According to DFT (PBEsol), NiZnAl₄(100) (I422) (6.0 Å thick layer) has a mean density of states in a window of roughly ±0.2 eV centred on EF of 0.415 states/eV per atom. At the DFT (PBEsol) level, In₃Ga₃As₂PSb₃ (Pm) shows a mixing enthalpy with respect to Pm InGaAsSb and Pm InGaPSb of 7.984 meV per atom.